First-principles data

* rhombohedral C3 Hf4 O1 in R-3m, on the lattice of Ti4C3O: r2SCAN mean distance to the closest neighbouring atom 2.135 angstrom, mean distance between the hafnium site and the 6 closest atoms 2.163 angstrom
* hexagonal Cd3 Ga2 Sr1 in P6/mmm: AM05 lowest zone-centre optic mode frequency (negative when imaginary) 42.11 cm⁻¹
* trigonal Cd1 Pb1 S2 in P3m1, at 2 GPa: r2SCAN m_e* 0.41 m_0
* cristobalite-like GeSe2 in I-42d: PBEsol volume per atom 26.9 A^3/atom
* Sr2NbN3 in C2/c: PBEsol (remark: doubtful) m_e* 0.96 m_0
* trigonal Mo1 S6 Sn1 Zr1 in P3m1: r²SCAN+rVV10 theoretical bandgap 0.00 eV
* tetragonal As1 Pb1 Pd5 in P4/mmm, -1.6% biaxial strain in the (001) plane: PBEsol average of the two in-plane principal stresses (tension taken as positive) -3.700 GPa
* orthorhombic aluminum orthoniobate in P2_12_12: vdW-DF-cx lowest zone-centre optic mode frequency (negative when imaginary) 141.4 cm⁻¹